Computed values

compound	symmetry	case	functional	remark	enthalpy of formation [eV atom⁻¹]
ordered TiPtS₃Te₀.₅Se₀.₅	Cm, monoclinic	-	MS1	doubtful: it includes the strain energy of another functional's geometry	-0.79
Ti₂PtS₃Se₃	P3m1, trigonal	-	PET-OMat-S (machine-learned potential)	doubtful: it includes the strain energy of another functional's geometry	-0.91
ordered Sr₁.₇₅Ca₀.₂₅N	R3m, rhombohedral	-	HSE06	-	-0.54
ZnMoTa₂	P4/mmm, tetragonal	-	LDA	-	-0.07
layered perovskite MgRb₂F₄	-	-	r²SCAN+D3(BJ)	-	-3.41
Ga₂Co₃FeCr₂C₂	Fmmm, orthorhombic	-	SevenNet-0 (machine-learned potential)	-	-0.13
SnYLa₂N	P4/mmm, tetragonal	-	TM	-	-1.11
Al₃Au₄	I4/mmm, tetragonal	-	LDA	doubtful: it includes the strain energy of another functional's geometry	-0.42
Ge3Sb2SeTe5	R3m	-	HSE06	doubtful: it includes the strain energy of another functional's geometry	-0.07
CsO₄I	F-43m, cubic	-	HSE06	doubtful: two programs disagree under PBEsol	-0.63
D022 MoNi3	I4/mmm	-	HSE06	-	0.11
Hf₂B₃C	Imm2, orthorhombic	-	r2SCAN	-	-0.68
La2YCd3	P-3m1	-	LDA	doubtful: it includes the strain energy of another functional's geometry	-0.31
ZnNiRuY₂	Imm2, orthorhombic	-	optB88-vdW	doubtful: it includes the strain energy of another functional's geometry	-0.49
ordered PtS₀.₅SeTe₀.₅	P3m1, trigonal	-	optB88-vdW	-	-0.35
ordered WTiSi₁.₅Ge₀.₅	Pm, monoclinic	-	PBEsol	-	-0.31
CdSrAg₂Cl₆	R3, rhombohedral	-	MACE-MPA-0 (machine-learned potential)	-	-1.34
Sn₂ZrCaO₇	C2, monoclinic	-	HSE06	doubtful: it includes the strain energy of another functional's geometry	-2.37
Al₂AgLiTe₄	I-4, tetragonal	-	MS2	doubtful: it includes the strain energy of another functional's geometry	-0.57
Ag₅Sc	P4/mmm, tetragonal	-	SCAN	doubtful: it includes the strain energy of another functional's geometry	-0.13
Cu₂YLaO₄	P-3m1, trigonal	(1+1) SL	HSE06	-	-2.50
CoCaNaH₆	F-43m, cubic	-	PBEsol	-	-0.46
LaPbS2Cl	P21/m	-	HSE06	-	-1.71
Ga₃BAsBi₃	Cm, monoclinic	-	r2SCAN	-	0.12